Simulation summary

DD-RSH-CAM run on Ga7AlAs8 [F-43m, cubic], Pd_Al, chemically ordered alloy finished: highest stable charge = 1 e
r²SCAN run on iridium [Fm-3m, cubic], off-center O_Ir paired with off-center S_Ir, supercell of 108 sites, O and S 2.73 Å apart on sites 2.72 Å apart, no host atom adjacent to both, 3 Ir around O, 3 Ir around S finished: change in the relaxation volume on pairing = 0.0 Å³, largest displacement of a host atom = 0.12 Å, Bader charge of O = -0.81 e, shortest O-Ir distance = 1.99 Å, displacement of O off the lattice site = 1.13 Å, Bader charge of S = -0.17 e
binary-encounter-Bethe (BEB) theory on G0W0 levels//ωB97X-D3(BJ) run on gaseous Ru(allyl)Cl(CO), name: (allyl)(carbonyl)chlororuthenium (remark: not checked against measurements) finished: total electron-impact ionization cross section at 70 eV = 20.4 Å², total electron-impact ionization cross section at 100 eV = 20.0 Å², total electron-impact ionization cross section at 200 eV = 16.0 Å², total electron-impact ionization cross section at 500 eV = 9.50 Å², total electron-impact ionization cross section at 1000 eV = 5.78 Å²
r²SCAN run on amorphous In-Ga-O with In:Ga = 3:1, In atom (bonded to 4 O and 1 H; to 5 O without the defect; 1.97 Å from the defect) at an O vacancy holding one H (charge -1; as H on metal; the missing O was bonded to 3 In and 1 Ga; nearest metals In at 2.1 Å, In at 2.2 Å, Ga at 2.5 Å, In at 2.7 Å and In at 3.6 Å) (remark: not checked against measurements; a learned potential made the glass; it may ionize in a larger cell; metals trap two of the electrons, and in HSE06 such forms are almost never as stable as charge +1; without the cell's charged background, about 0.2 eV higher per unit of positive charge; with the core hole its sign may differ) finished: initial-state In 1s binding-energy shift (relative to its element's mean in the defect-free film) = 0.05 eV, initial-state In 1s binding-energy shift (relative to the same atom without the defect) = 0.32 eV